DFT results

## TiTa2Nb3N6 (P3m1)
DFT-r2SCAN results
ΔEf: -1.4 eV per atom

## Ga4AlAsSb4 (R3m)
DFT-r2SCAN results
ΔEf: -0.3 eV per atom